Computed values

Q: What does r2SCAN give for SmAuSn (No. 186) (remark: metallic, and in good metals electrons carry most of the heat)?
A: The ratio of bulk modulus to shear modulus is 1.83, the longitudinal speed of sound is 3.71 km/s, the S-wave velocity V_S is 2.08 km/s, the Debye-averaged speed of sound is 2.32 km/s, the Debye characteristic temperature is 238 K and the lower limit of lattice thermal conductivity is 0.52 W m⁻¹ K⁻¹.